Simulation summary

We ran r2SCAN on a Be atom occupying a Hf lattice site in ordered Hf0.5Zr0.5O2 [#4] (chemically ordered alloy) (remark: this charge state isn't settled) and found that its distance from the Be atom to its nearest neighbour, O (charge +4) is 1.60 Å, its displacement of the Be atom from the lattice site (charge +4) is 0.84 Å, its distance from the Be atom to its nearest neighbour, O (charge +2) is 1.67 Å, its displacement of the Be atom from the lattice site (charge +2) is 0.73 Å, its distance from the Be atom to its nearest neighbour, O (charge +1) is 1.60 Å and its displacement of the Be atom from the lattice site (charge +1) is 0.95 Å.
We ran r2SCAN + T-matrix and Boltzmann transport on an Er atom occupying an In lattice site in bixbyite In2O3 [#206] (In site with C2 symmetry, charge state +2, free-carrier scattering neglected, defect concentration 1 × 10²⁰ cm⁻³) (remark: this method missed its lab check on dopants that give free carriers; the defect's scattering is probably a little low) and found that its reduction of the lattice thermal conductivity at 300 K is 20 % and its added thermal resistivity at 300 K is 18 m K/kW.